Cs3CuPdS4 (Cmc2_1) by HSE06 hybrid DFT → calculated bandgap energy 1.3 eV
NbOF3 (Imm2) by HSE06 hybrid DFT → calculated bandgap energy 5.2 eV